Computed values

Q: What does rev-vdW-DF2 give for Pd in place of one Sc atom 4.9 Å below the Al/Sc-terminated Al3Sc(111) surface?
A: The perpendicular height of palladium measured from the outermost atoms of the clean surface is -4.53 Å, the Pd displacement from the ideal lattice site is 0.62 Å, the distance from the palladium atom to its nearest aluminum neighbor is 2.54 Å, the net Bader charge of Pd is -1.93 e and the largest host-lattice atomic displacement u_max is 0.12 Å.